| Compound | Symmetry | System | Functional | Remark | Result | measured |
|---|---|---|---|---|---|---|
| CeAlSi2 | P-3m1 | - | r2SCAN | - | density 4.44 g/cm³; energy above competing phases -6 meV/atom; cohesive energy 4.75 eV/atom; states at Fermi level 0.40 per eV per atom | - |
| Mg2GaSbO6 | R3 | - | AFQMC on cohesion (against r2SCAN) | - | correction by AFQMC to the cohesive energy -0.02 eV per atom | - |
| Au3 Ni1 Sc4 | P4/mmm | - | r2SCAN | - | volume 18 Å³ per atom | - |
| Ca2MnF6 | P-3m1 | - | HSE06 | - | formation energy -3.7 eV per atom | - |
| Al4 Ca1 Fe1 | Pmma | - | r2SCAN | - | density 3.17 g/cm³; energy above competing phases 49 meV/atom; cohesive energy 3.78 eV/atom; states at Fermi level 0.29 per eV per atom | - |
| KAg2Te2 | P21/m | - | r2SCAN+rVV10 | - | magnetic moment 0.0 μB per atom | - |
| Cs2Th2Se5 | Cmce | - | r2SCAN+rVV10 | - | bulk modulus 40 GPa | - |
| Ir4 Sc3 Zn1 | Im$\bar{3}$m | - | r2SCAN | - | bulk modulus 187 GPa | - |
| Na4CuO3 | Cc | start: r²SCAN | G₀W₀@r2SCAN | - | band gap by G0W0 from r2SCAN 2.96 eV; least direct gap within one spin by G0W0 from r2SCAN 2.99 eV; splitting of the conduction edge between the spins by G0W0 from r2SCAN 0.18 eV; splitting of the valence edge between the spins by G0W0 from r2SCAN 0.13 eV | - |
| In1 Sb1 Te1 Zn1 | R3m | (11$\bar{2}$0) facet | r2SCAN+rVV10 | - | surface energy 0.5 J/m² | - |
| Sr5CaO6 | C2/m | (10-1) surface | r2SCAN | - | surface energy 0.6 J/m² | - |
| O4 V1 Zn2 | P4$_1$22 | - | r2SCAN | the magnetic order is undecided | magnetic moment 0.1 μB per atom | - |
| Te8 V5 | C2/m | - | r2SCAN+rVV10 | - | largest atomic moment 1.97 μB; magnetisation 0.33 T; size of the spin polarisation at Fermi level 80 %; lead of parallel spins over the best other order 16 meV per magnetic atom | - |
| Al1 Na1 O3 Rb2 | P$\bar{1}$ | - | r2SCAN+rVV10 | - | shear modulus 15 GPa; Young's modulus 41 GPa | - |
| Zr2Mo2C3 | R-3m | double counting: fixed, bands: pbesol, kelvin: 600 | PBEsol+DMFT at 600 K with a fixed double counting, paramagnetic | - | paramagnet's gap by DMFT 0.0 eV; mass enhancement by DMFT 1.10; electronic heat capacity coefficient γ by DMFT, per formula unit 9.1 mJ/(mol K²); paramagnet's largest lasting local moment along one axis by DMFT 0.12 μB; largest instantaneous local moment along one axis by DMFT 1.76 μB | - |
| Cs3 O6 Pr1 Sb2 | P$\bar{3}$m1 | - | r2SCAN+rVV10 | - | shear modulus 23 GPa; Young's modulus 58 GPa | - |
| B2 Si1 V5 | I4/mcm | - | r2SCAN | - | bulk modulus 240 GPa | - |
| Co1 Cs1 Cu1 F6 | C2/c | - | r2SCAN | - | magnetic moment 0.0 μB per atom | - |
| Bi2 S6 Se2 Sr5 | P$\bar{3}$m1 | - | r2SCAN+rVV10 | - | calculated band gap 1.1 eV | - |
| RaBiO2Br | Cmcm | - | r2SCAN+rVV10 | - | shear modulus 19 GPa; Young's modulus 50 GPa | - |
| Cd1 Cu1 F4 | I4/mcm | - | r2SCAN+U | - | density 5.73 g/cm³; energy above competing phases -9 meV/atom | - |
| Al1 N1 Ti3 | Pm$\bar{3}$m | - | the RPA on formation and cohesion (on r2SCAN's orbitals) | from hcp Ti | formation energy by the RPA -0.936 eV per atom | - |
| rock-salt SnSe | Fm-3m | - | the RPA on formation and cohesion (on r2SCAN's orbitals) | - | cohesive energy by the RPA 3.27 eV per atom | SnSe (Pnma): cohesive energy 619 kJ/mol (heats of formation) |
| Rb2Mo3O10 | C2/c | - | r2SCAN | - | volume 18 Å³ per atom | - |
| Cs2 P2 Si1 | Ibam | - | LAK | - | magnetic moment 0.0 μB per atom | - |
| Ir1 Sn2 | Fm$\bar{3}$m | (110) facet | r2SCAN | - | work function 4.5 eV | - |
| Na5GaGe2 | Ibam | - | r2SCAN | - | formation energy -0.1 eV per atom | - |
| Mn2Al13 | P-1 | (001) surface | r2SCAN | perhaps lowered by a distortion | surface energy 1.1 J/m² | - |
| C3 Tb2 W2 | C2/m | - | r2SCAN | 4f moments left out | magnetic moment 0.0 μB per atom | - |
| Ge1 Li1 Mn1 | F$\bar{4}$3m | double counting: fixed, bands: r2scan, kelvin: 600 | r2SCAN+DMFT at 600 K with a fixed double counting, paramagnetic | - | paramagnet's gap by DMFT 0.0 eV; paramagnet's largest lasting local moment along one axis by DMFT 3.50 μB; largest instantaneous local moment along one axis by DMFT 3.68 μB | - |
| Gd1 La1 O2 | R$\bar{3}$m | - | r2SCAN+rVV10 | - | formation energy -3.1 eV per atom | - |
| wurtzite CdO | - | - | HSE06 | - | calculated band gap 1.1 eV | CdO (Fm-3m): optical gap 2.3 eV (undoped) |